Calculated properties

Within DFT (r2SCAN), Mo1 O8 V2 (space group C2/m) is found to have a vanadium 3d occupation number per atom of 2.9, a centre of gravity of the occupied V 3d states with respect to the top of the valence band of -3.81 eV, a molybdenum 4d occupation number per atom of 3.3, a centre of gravity of the occupied Mo 4d states with respect to the top of the valence band of -4.71 eV, an oxygen 2p occupation number per atom of 4.7 and a centre of gravity of the occupied O 2p states with respect to the top of the valence band of -2.87 eV. Al1 Ir2 Sr2 (space group Immm) was studied in DFT (r2SCAN), where its interband part of Im ε(ω) at a photon energy of 0.5 eV equals 33, its interband part of Im ε(ω) at a photon energy of 0.75 eV equals 19, its interband part of Im ε(ω) at a photon energy of 1 eV equals 16, its interband part of Im ε(ω) at a photon energy of 1.25 eV equals 17, its interband part of Im ε(ω) at a photon energy of 1.5 eV equals 13 and its interband part of Im ε(ω) at a photon energy of 2 eV equals 15. Cd2 K3 O6 Pt1 (space group C2/m) was studied in hybrid DFT (HSE06), where its maximum absolute local magnetic moment on Pt (atomic-sphere integration) equals 0.36 μ_B. Ba2 Mo1 O6 Sc1 (space group I4/mmm) was studied in hybrid DFT (HSE06), where its calculated band-gap energy equals 1.1 eV.